Calculated properties

Calculations on the (010) surface of Pb3Os2O8 in P2/m with r²SCAN yield an ionization energy of 4.6 eV. With r²SCAN, we obtain for neodymium iron carbide (NdFeC₂) in Cc, No. 9 a volume of 13 Å³ per atom.